Simulation summary

According to DFT (r2SCAN), BaLaNi2P2 (P63/mmc) has a cell volume per atom of 20.6 Å³/atom.